Computed values

CoCuSb$_6$ [Pmn2$_1$], under uniaxial strain of +1.5% in the [010] direction by PBE+D3(BJ) => longest distance from Co to its first shell of neighbours 2.693 Å, mean transverse strain -0.717 %
FeCoB [Ima2] by DFT (LDA) => longest distance from Co to its first shell of neighbours 2.620 Å